Calculated properties

La2Zn2O5 (Cc); hybrid DFT (HSE06); calculated minimum direct band gap 4.40 eV; calculated band gap in the presence of spin-orbit coupling 4.38 eV
Ag₂GeMgO₄ (I-4, No. 82); HISS; HISS-predicted energy gap 2.84 eV; calculated HISS minimum direct gap minus fundamental gap 0.22 eV
FeCo3 (Pm-3m), dilute Pd solute; DFT (r2SCAN); solution energy of Pd 0.22 eV; ΔH_sol(Pd) at saturation 0.29 eV; Pd impurity relaxation volume Ω_rel 4.3 Å^3
LiNi3Ga4 (R-3m), (0001) surface; BEEF-vdW, on RPBE's structures; energy of adsorption Ead of hydrogen at the BEEF-vdW level 0.15 eV; CO adsorption energy (BEEF-vdW) -0.45 eV; BEEF-vdW adsorption energy difference E_ads(H) − E_ads(CO) 0.59 eV
BaO₆TeTi (P-31c, No. 163); DFT (r2SCAN); weighted surface energy γ̄ (Wulff shape) 0.78 J m⁻²; flatness of the minimum-surface-energy crystal shape 1.14; elongation ratio of the Wulff shape 1; Wadell sphericity of the Wulff polyhedron 0.92; ΔEf (5 nm particle) -2.357 eV atom⁻¹
zinc blende AlP (F-43m, No. 216), Mn on the Al site (Mn_Al); r²SCAN, against HSE06's band edges; position of the defect's donor level below E_CBM 1.83 eV; acceptor CTL w.r.t. VBM 0.98 eV; energy separation between the deepest defect level and the nearest band edge 0.98 eV; defect emission peak energy 1.10 eV; classical barrier for nonradiative carrier capture 1.42 eV
Cu3V2O8 (P-1), (011) surface; DFT (r2SCAN); surface energy γ 0.68 J m⁻²
GeInO₃ (P-31m, No. 162); derived from HSE06, and from the study of doping limits (r²SCAN, against HSE06's band edges); Fermi energy range ΔEF between the two doping limits 2.11 eV